DFT (r2SCAN) gives ZrGeSi₂O₈ [P3m1] a calculated electronic band gap of 4.80 eV.
DFT-PBEsol gives CoPtAl [F4̄3m] (remark: without LO-TO splitting) a highest Γ-point phonon frequency of 293 1/cm.
DFT-PBEsol predicts that NiCu₂Al [F4̄3m] (at 1.5 GPa) has a min. optical phonon freq. at Γ (imag. as negative) of 177.5 1/cm.
PET-MAD-S 1.6 (machine-learned potential) predicts that an ultrathin sheet of SnSSe (remark: without LO-TO splitting) has a highest Γ-point phonon frequency of 344 1/cm.
SevenNet-l3i5 (machine-learned potential) predicts that AgCu₃Ni₂Sn₂ [Pm] (remark: without LO-TO splitting) has a highest Γ-point phonon frequency of 210 1/cm.
PBE+D3 predicts that KLiSO [P3m1] has a V/N of 20.6 Å^3/atom.
vdW-DF-cx gives Pb₂CoSe₂Te [P3m1] a formation energy per atom of -0.21 eV/atom.
DFT (LDA) predicts that Ge₃Si₃N₈ [C2] (+2% biaxial strain in the (010) plane) has a conduction-band effective mass of 0.36 mₑ.
rev-vdW-DF2 predicts that Ge2SbGaTe5 [P3m1] has a V/N of 28.3 Å^3/atom.
DFT-PBE gives TiCoNiSi6 [P3m1] (-1% uniaxial strain along [11-20]) a lattice constant a of 3.697 Å, a unit-cell parameter c of 10.87 Å, a crystal density of 4.344 g/cm3, a mean nearest-neighbour (NN) spacing of 2.335 Å, a shortest Ti–neighbor distance in the first coordination shell of 2.608 Å and a first-shell Ti bond distance (max.) of 2.846 Å.
DFT-PBE predicts that InGa₂AlO₆ [R3] has a directional harmonic mean hole mass ⟨1/mh*⟩⁻¹ of 1.706 mₑ, a VRH shear modulus G of 84.97 GPa, a modulus of elasticity (Hill average) of 220.9 GPa, an elastic stiffness c11 of 342.0 GPa and an elastic stiffness c12 of 150.2 GPa.
TPSS gives Ti₂NbGe₆ [C222] a DOS near EF (about ±0.2 eV) of 0.339 states/eV per atom.
DFT-PBEsol gives GdCl₃ [P6₃/m] (+1% uniaxial strain along [0001]) a magnetization M of 1.75 μ_B/atom. As measured, unstrained GdCl3 (P63/m) has a saturation moment per atom of 1.75 μB.
EAM (force field) predicts that TaW₂ [Fmmm] (+2.4% biaxial strain in the (001) plane) has a V/N of 16.9 Å^3/atom.
PET-OMat-S (machine-learned potential) gives TiCrN2 [P-3m1] (remark: without LO-TO splitting) a highest Γ-point phonon frequency of 570 1/cm.
revTPSS predicts that NbMo₂ [I4/mmm] has a min. optical phonon freq. at Γ (imag. as negative) of 202.2 1/cm.